1. Li4CdO3 (R-3m): r²SCAN static dielectric constant used in the polaron calculation 10.1, mean longitudinal optical phonon energy ħω_LO 71 meV